Computed values

CaF₂ (calcium fluoride) (Fm-3m), neutral fluorine vacancy, simulation box of 24 atoms by HSE06@PBE => theoretical largest spacing between adjacent energy levels near the Fermi level 6.884 eV, theoretical energy separation between the highest filled and lowest empty states 1.413 eV, total spin moment per cell 1 μ_B, maximum site-projected spin moment 0.029 μ_B [experimental value: undoped CaF2 (Fm-3m): band gap 12.0 eV (approximate value)]
Ga6Te4SeS (Cm) by r2SCAN+D3(BJ) => E_f -0.5 eV atom⁻¹
SiGe2 (P3m1), neutral Ge vacancy (site 8 of 8), 36-atom cell by LDA => theoretical energy separation between the highest filled and lowest empty states 0.000 eV
Li₂TaNbO₆ (lithium tantalum niobium oxide) (R3), neutral antisite tantalum on the lithium sublattice (site 1 of 2), simulation box of 40 atoms by GGA-PBE => theoretical largest spacing between adjacent energy levels near the Fermi level 2.848 eV, theoretical energy separation between the highest filled and lowest empty states 0.000 eV
Ta3B4 (Immm), Ti substituting for Ta (12-fold site), 1 in 15 by SCAN => density of states N(E) averaged over approximately EF ± 0.4 eV 0.249 states/eV per atom
InGaAl₂P₄ (indium gallium aluminum phosphide) (Cm), (010) surface, 5.9 Å thin film by r²SCAN => VBM depth below vacuum 5.7 eV
GaAlPSb (R3m) by GGA-PBE => lowest Γ-point phonon frequency excluding acoustic modes (imaginary reported as negative) 70.40 cm-1
SrHBr (P4/nmm) by HSE06@PBE => theoretical energy gap 5.0 eV